{"formula": "(010)-oriented Cu(NO3)2 surface", "sg": "P-1", "xc": "r2SCAN+U+rVV10", "remark": "perhaps lowered by a distortion", "surface energy per unit area [J/m²]": 0.18}
{"formula": "KBaPdTaO6", "sg": "F-43m", "xc": "r2SCAN+rVV10", "bulk modulus B [GPa]": 182}
{"formula": "Cu7Al", "sg": "Fm-3m", "xc": "DFT-r2SCAN", "surface energy γ of the lowest-energy face in its most stable termination [J/m²]": 1.44, "work function ϕ of the energetically favoured termination of the easiest-to-form crystal face [eV]": 4.83}
{"formula": "Ti2V8Cd2Al4C5", "sg": "P-3m1", "xc": "DFT-r2SCAN", "modulus of elasticity in shear [GPa]": 102, "E-modulus [GPa]": 253}
{"formula": "SrGe4O9", "sg": "P321", "xc": "an estimate of Ce³⁺'s light (r2SCAN+U ΔSCF and a learned potential's force constants)", "estimated Stokes shift of the Ce³⁺ emission [eV]": 0.22, "estimated FWHM of each of the two Ce³⁺ emission bands at 300 K [meV]": 189}
{"formula": "(100)-oriented SrCuSi surface", "sg": "P21/c", "xc": "DFT-r2SCAN", "H adsorption energy (r2SCAN) [eV]": -0.37, "N adsorption energy (r2SCAN) [eV]": -0.70, "r2SCAN-calculated ΔΔE_ads(H − N) [eV]": 0.33}
{"formula": "CoNi9", "sg": "P21", "xc": "DFT-r2SCAN", "ΔH_f [eV/atom]": 0.03}
{"formula": "(32-1)-oriented Sc5Zr2Ta3Os10 surface", "sg": "C2/m", "xc": "DFT-r2SCAN", "surface energy per unit area [J/m²]": 2.80}